Computed values

We ran HSE06 on a (100)-oriented tetragonal Sn4GeTe5 surface (space group I4, No. 79) (14.7 Å film) and found that its VBM depth below vacuum is 4.55 eV.